DFT results

## antifluorite Rb2Te (Fm-3m)
r2SCAN and r2SCAN+rVV10 results
high-frequency dielectric constant ε<sub>∞</sub>: 3.21
vibrational part of the static dielectric constant: 2.11
index of refraction: 1.79
linear birefringence: 0.000
electronic zero-frequency reflectivity R(0): 0.081
electronic polarizability volume: 15.4 Å³ per formula unit

## Ag<sub>2</sub>SeO<sub>3</sub> (P2<sub>1</sub>/c)
hybrid DFT (HSE06) results
high-frequency dielectric constant ε<sub>∞</sub>: 4.08
index of refraction: 2.02
linear birefringence: 0.075
electronic zero-frequency reflectivity R(0): 0.114
electronic polarizability volume: 10.6 Å³ per formula unit

## YGaO3 (P63/mmc)
DFT (r2SCAN) results
high-frequency dielectric constant ε<sub>∞</sub>: 3.90
vibrational part of the static dielectric constant: 15.4
index of refraction: 1.98
linear birefringence: 0.016
electronic zero-frequency reflectivity R(0): 0.107
electronic polarizability volume: 7.26 Å³ per formula unit

## CrBe<sub>2</sub> (P6<sub>3</sub>/mmc)
r2SCAN and HSE06 results
high-frequency dielectric constant ε<sub>∞</sub>: 20.6
vibrational part of the static dielectric constant: 1.60
index of refraction: 4.54
linear birefringence: 0.236
electronic zero-frequency reflectivity R(0): 0.408
electronic polarizability volume: 5.89 Å³ per formula unit

## ScPSe3S (P-1)
r2SCAN and r2SCAN+rVV10 results
high-frequency dielectric constant ε<sub>∞</sub>: 6.58
vibrational part of the static dielectric constant: 3.18
index of refraction: 2.56
linear birefringence: 0.540
electronic zero-frequency reflectivity R(0): 0.193
electronic polarizability volume: 23.0 Å³ per formula unit

## ZnBeS<sub>2</sub> (R3m)
hybrid DFT (HSE06) results
high-frequency dielectric constant ε<sub>∞</sub>: 5.03
index of refraction: 2.24
linear birefringence: 0.021
electronic zero-frequency reflectivity R(0): 0.147
electronic polarizability volume: 9.30 Å³ per formula unit

## Ce3BeCrS7 (P63)
r2SCAN+U and PBEsol+U results
high-frequency dielectric constant ε<sub>∞</sub>: 8.06
vibrational part of the static dielectric constant: 9.84
index of refraction: 2.84
linear birefringence: 0.085
electronic zero-frequency reflectivity R(0): 0.229
electronic polarizability volume: 44.1 Å³ per formula unit

## AgAlSnSe<sub>4</sub> (I-4)
r2SCAN and r2SCAN+rVV10 results
high-frequency dielectric constant ε<sub>∞</sub>: 7.10
vibrational part of the static dielectric constant: 2.62
index of refraction: 2.66
linear birefringence: 0.011
electronic zero-frequency reflectivity R(0): 0.206
electronic polarizability volume: 29.9 Å³ per formula unit

## Sr<sub>5</sub>ZrTi<sub>4</sub>O<sub>15</sub> (R-3m)
DFT (r2SCAN) results
remark: has imaginary modes
high-frequency dielectric constant ε<sub>∞</sub>: 5.28
index of refraction: 2.30
linear birefringence: 0.003
electronic zero-frequency reflectivity R(0): 0.155
electronic polarizability volume: 43.4 Å³ per formula unit
highest infrared-active longitudinal optical mode frequency: 838 cm^-1

## distorted inverse spinel LiCuVO<sub>4</sub>
r2SCAN and HSE06 results
high-frequency dielectric constant ε<sub>∞</sub>: 4.24
vibrational part of the static dielectric constant: 7.52
index of refraction: 2.06
linear birefringence: 0.214
electronic zero-frequency reflectivity R(0): 0.120
electronic polarizability volume: 8.78 Å³ per formula unit

## Nd<sub>3</sub>CuSnS<sub>7</sub> (P6<sub>3</sub>)
DFT (r2SCAN) results
high-frequency dielectric constant ε<sub>∞</sub>: 7.03
vibrational part of the static dielectric constant: 7.98
index of refraction: 2.65
linear birefringence: 0.055
electronic zero-frequency reflectivity R(0): 0.204
electronic polarizability volume: 43.7 Å³ per formula unit

## In<sub>2</sub>Sn<sub>3</sub>F<sub>8</sub> (C2/c)
r2SCAN and r2SCAN+rVV10 results
high-frequency dielectric constant ε<sub>∞</sub>: 3.32
index of refraction: 1.82
linear birefringence: 0.165
electronic zero-frequency reflectivity R(0): 0.085
electronic polarizability volume: 29.6 Å³ per formula unit
highest infrared-active longitudinal optical mode frequency: 479 cm^-1

## SrTb<sub>2</sub>S<sub>4</sub> (Pnma)
DFT (r2SCAN) results
high-frequency dielectric constant ε<sub>∞</sub>: 5.56
vibrational part of the static dielectric constant: 10.9
index of refraction: 2.36
linear birefringence: 0.078
electronic zero-frequency reflectivity R(0): 0.164
electronic polarizability volume: 25.0 Å³ per formula unit

## YMgGaS4 (Imma)
DFT (r2SCAN) results
high-frequency dielectric constant ε<sub>∞</sub>: 5.91
vibrational part of the static dielectric constant: 7.28
index of refraction: 2.43
linear birefringence: 0.010
electronic zero-frequency reflectivity R(0): 0.174
electronic polarizability volume: 22.5 Å³ per formula unit

## CuCdGaS<sub>3</sub> (Cm)
DFT (r2SCAN) results
high-frequency dielectric constant ε<sub>∞</sub>: 7.17
vibrational part of the static dielectric constant: 3.17
index of refraction: 2.68
linear birefringence: 0.051
electronic zero-frequency reflectivity R(0): 0.208
electronic polarizability volume: 19.9 Å³ per formula unit

## BaCaMgBi<sub>2</sub> (Cmc2<sub>1</sub>)
r2SCAN and r2SCAN+rVV10 results
high-frequency dielectric constant ε<sub>∞</sub>: 10.7
vibrational part of the static dielectric constant: 7.42
index of refraction: 3.28
linear birefringence: 0.013
electronic zero-frequency reflectivity R(0): 0.284
electronic polarizability volume: 31.6 Å³ per formula unit

## Mg<sub>2</sub>VO<sub>3</sub> (P-3m1)
PBEsol+U results
high-frequency dielectric constant ε<sub>∞</sub>: 4.18
vibrational part of the static dielectric constant: 5.92
index of refraction: 2.04
linear birefringence: 0.146
electronic zero-frequency reflectivity R(0): 0.118
electronic polarizability volume: 7.02 Å³ per formula unit

## antifluorite Li<sub>2</sub>Te
DFT (r2SCAN) results
high-frequency dielectric constant ε<sub>∞</sub>: 4.56
vibrational part of the static dielectric constant: 3.55
index of refraction: 2.14
linear birefringence: 0.000
electronic zero-frequency reflectivity R(0): 0.131
electronic polarizability volume: 8.94 Å³ per formula unit

## CrBr<sub>2</sub> (C2/m)
hybrid DFT (HSE06) results
high-frequency dielectric constant ε<sub>∞</sub>: 3.76
index of refraction: 1.94
linear birefringence: 0.245
electronic zero-frequency reflectivity R(0): 0.102
electronic polarizability volume: 9.16 Å³ per formula unit

## Rb<sub>2</sub>S<sub>3</sub> (Cmc2<sub>1</sub>)
r2SCAN and r2SCAN+rVV10 results
high-frequency dielectric constant ε<sub>∞</sub>: 3.66
vibrational part of the static dielectric constant: 2.67
index of refraction: 1.91
linear birefringence: 0.309
electronic zero-frequency reflectivity R(0): 0.098
electronic polarizability volume: 16.5 Å³ per formula unit

## Li<sub>3</sub>Sr<sub>2</sub>NbN<sub>4</sub> (Pnnm)
DFT (r2SCAN) results
high-frequency dielectric constant ε<sub>∞</sub>: 5.23
vibrational part of the static dielectric constant: 11.3
index of refraction: 2.29
linear birefringence: 0.062
electronic zero-frequency reflectivity R(0): 0.153
electronic polarizability volume: 19.0 Å³ per formula unit

## alpha-Ni2P2O7 (P21/c)
hybrid DFT (HSE06) results
high-frequency dielectric constant ε<sub>∞</sub>: 3.04
index of refraction: 1.74
linear birefringence: 0.036
electronic zero-frequency reflectivity R(0): 0.074
electronic polarizability volume: 11.4 Å³ per formula unit

## Sr2AuRhO6 (C2/m)
hybrid DFT (HSE06) results
high-frequency dielectric constant ε<sub>∞</sub>: 6.17
index of refraction: 2.48
linear birefringence: 0.357
electronic zero-frequency reflectivity R(0): 0.181
electronic polarizability volume: 20.9 Å³ per formula unit

## SrPdTeO6 (P312)
DFT (r2SCAN) results
high-frequency dielectric constant ε<sub>∞</sub>: 4.46
vibrational part of the static dielectric constant: 5.09
index of refraction: 2.11
linear birefringence: 0.488
electronic zero-frequency reflectivity R(0): 0.128
electronic polarizability volume: 16.2 Å³ per formula unit